DFT results

Formula  Symmetry  Case  experiment  Theory  Remark  Result
trigonal tin(IV) oxide (SnO2)  P3121, #152  -  SnO2 (P42/mnm): band gap 3.47 eV (298 K)  HSE06@PBE  -  calculated smallest direct gap 3.345 eV
ordered InTe0.75S0.25  -  isolated sheet  -  PBE+D3(BJ)  -  calculated band gap 1.43 eV
ordered Sn0.5Si0.5Se2  -  isolated sheet  -  DFT-PBE  -  calculated band gap 0.00 eV
Mg2Sn2SiGeO10  Cm  -  -  SevenNet-0 (machine-learned potential)  doubtful: the cell and its end members may not have kept one structure  energy of mixing from MgSnGeO5 and MgSnSiO5 in the Amm2 structure 0.754 meV/atom
monoclinic Cd3Br5Cl  Cm, #8  -  -  PBE+D3(BJ)  -  mean distance from Cl to its 3 nearest neighbours 2.682 Å; mean distance from Br to its 3 nearest neighbours 2.789 Å
monoclinic MgZn5O6  Cm, #8  neutral O vacancy (VO) (site 3 of 6), 36-atom supercell, referenced to the pure elements  -  DFT-r2SCAN  -  formation energy 4.62 eV
monoclinic In2Al8P5Sb4As  Cm, #8  -  -  DFT-r2SCAN  -  calculated band gap 0.79 eV
trigonal tellurium  P3221, #154  (0001) slab, 15.9 Å thin film  Te (P3121): work function 4.73 eV (approximate, photoelectric threshold)  DFT (LDA)  -  work function 4.63 eV
tetragonal Sc2AsPO8  I-4m2, #119  -  -  DFT-PBE  doubtful  electron effective mass 0.90 electron masses
tetragonal ordered Cd0.5Hg0.5Te  P-4m2, #115  As-for-Te substitution (AsTe), site fraction 1/16  -  PET-OMAD-S (machine-learned potential)  -  substitution energy 0.89 eV
rhombohedral AuAg  R-3m, #166  (11-20) slab, 5.7 Å thin film  -  vdW-DF  -  density of states within about 0.2 eV of the Fermi level 0.308 states/eV per atom
zinc-blende boron nitride  -  (1 1 0) slab, 7.7 Å thin film  -  SevenNet-0 (machine-learned potential)  -  surface energy 2.58 J/m²